r2SCAN+rVV10 on rescaled r2SCAN geometries run on titanium disilicide [Fddd], bound S–vacancy pair, with the vacancy on the Si site,, 5 Ti and 7 Si around the sulfur atom (remark: not checked against measurements) finished: Eb of interstitial S to the vacancy (no ZPE, Eb > 0 for attraction) = 5.09 eV, zero-point-corrected vacancy binding energy E_bind of interstitial S (ZPE from r2SCAN, positive when binding is favorable) = 5.09 eV